Simulation summary

formula	space group	method	real part of the dielectric function at 633 nm	imaginary permittivity ε″ at 633 nm
HfIrGe	Pnma, No. 62	r2SCAN	10	22
TiMn4Sn	F-43m, No. 216	r2SCAN	-8.0	30
TiTaAl	Pnma	r2SCAN	5.1	25
Bi8Te3	R-3m, No. 166	r²SCAN+rVV10	0.81	52
TiCuSb	I4/mmm, No. 139	r2SCAN	4.3	16
Sc2Fe3Al	P6_3/mmc, No. 194	r2SCAN	-2.7	21
La2RuRh4B4	Fmmm, No. 69	r2SCAN	5.5	27
Ag2SnSe3	Imm2, No. 44	r²SCAN+rVV10	7.4	4.9
V6MnAl	Pm-3, No. 200	r2SCAN	-8.9	29
Mg2Ru2Ge	P4/mbm, No. 127	r2SCAN	8.1	16
Zr2Pt9Sb	P4/mmm, No. 123	r2SCAN	16	31
CaAlGe	P-6m2, No. 187	r2SCAN	6.8	7.2
Sc3NiAu2Zn3	P-62m	r2SCAN	-7.0	19
ordered Ta0.25Nb0.75V2	P3m1, No. 156	r2SCAN	3.9	39
Sc2IrSi	Amm2, No. 38	r2SCAN	-10	21
Pd3Au7	C2/m	r2SCAN	-7.0	15